DFT results

Calculations on the (11-20) surface of GaAlN2 (P3m1) (4.7 Å film) with PBEsol+D3 (remark: doubtful: it includes the strain energy of another functional's geometry) yield a surface formation energy of 2.6 J/m².

Calculations on the (1 1 0) surface of ZrGeTe4 (Cmc2_1, orthorhombic) (slab thickness = 11.5 Å) with HSE06@PBE yield a conduction band minimum below the vacuum level of 3.9 eV.

Calculations on the (0 0 1) surface of FeB (Cmcm, orthorhombic) (slab thickness = 5.9 Å) with PBE (remark: doubtful: it includes the strain energy of another functional's geometry) yield a surface formation energy of 3.0 J/m².

With PBEsol, we obtain for KNaSb2O6 (R3, rhombohedral) a static dielectric constant of 8.

With PET-OMat-S+D3(BJ) (machine-learned potential), we obtain for Sb replacing Hf (Sb_{Hf}) in HfSSe (P3m1, trigonal) (1 in every 9 substituted) a ΔE_sub of 4.1 eV.

Calculations on Te substituting for I (site 4 of 4) in CsRbAg4I6 (Amm2) (16.7% Te) with r²SCAN yield a net spin magnetization integrated over the cell of 1 Bohr magnetons and a maximum site-projected spin moment of 0.396 Bohr magnetons.

With rev-vdW-DF2, we obtain for a sheet of CdCl2 (R-3m) (1 layer) a cleavage energy Ecl of 0.2 J/m².

With r2SCAN+rVV10, we obtain for a sheet of BN (P-6m2) (2 layers) a cleavage energy Ecl of 0.4 J/m².